Crystal & Space group & Functional & Compression modulus [GPa] & lab value \\
\hline
MgAl2O4 & P21/c & r2SCAN & 106 & MgAl2O4 (spinel, Fd-3m): bulk modulus 202 GPa (adiabatic) \\
Sr$_{3}$Pd$_{2}$P$_{3}$ & Cmcm, No. 63 & r2SCAN & 68 & - \\
MgFeGaO$_{4}$ & P4$_{1}$22, No. 91 & r2SCAN & 190 & - \\
Sr$_{2}$CdIrO$_{6}$ & P2$_{1}$/c, No. 14 & r2SCAN & 133 & - \\
Ta$_{2}$Al$_{3}$ & C2/m, No. 12 & r2SCAN & 151 & - \\
Hf$_{2}$ZrGe$_{2}$ & Cmmm, No. 65 & r2SCAN & 138 & - \\
Mg$_{4}$CdFe$_{3}$P$_{16}$O$_{48}$ & P$\bar{1}$, No. 2 & r2SCAN+U & 67 & - \\
TaRu$_{5}$ & P$\bar{6}$2m, No. 189 & LDA & 332 & - \\
double perovskite Ca$_{2}$NiWO$_{6}$ & - & r2SCAN & 161 & - \\
high-temperature barium germanate & - & r2SCAN & 56 & - \\
PdAsTe & P2$_{1}$3, No. 198 & r2SCAN & 96 & - \\
YAgSn & P6$_{3}$mc, No. 186 & r2SCAN+rVV10 & 81 & - \\
La$_{3}$Ta$_{2}$N$_{6}$ & I4/mmm, No. 139 & r2SCAN & 172 & - \\
rutile iridium oxide & - & r2SCAN & 299 & - \\
CaPb3Te4 & Cmmm & r2SCAN+rVV10 & 44 & - \\
Sc2TaB6 & P6/mmm & r2SCAN+rVV10 & 240 & - \\
TaNb$_{8}$ & I4/mmm, No. 139 & r2SCAN & 178 & - \\
W$_{31}$Rh & Fm$\bar{3}$m, No. 225 & r2SCAN & 319 & - \\
HoPdIn & P$\bar{6}$2m, No. 189 & r2SCAN & 99 & - \\
Dy$_{4}$Cu$_{3}$Ga & R$\bar{3}$m, No. 166 & r2SCAN & 76 & - \\
TlTaO$_{4}$ & P2/c, No. 13 & r2SCAN & 156 & - \\
lanthanum formate & R3m, No. 160 & r2SCAN & 76 & - \\
Y3Au & Pnma & PBEsol & 54 & - \\
Sc$_{2}$RuHg & P4/mmm, No. 123 & r2SCAN & 108 & - \\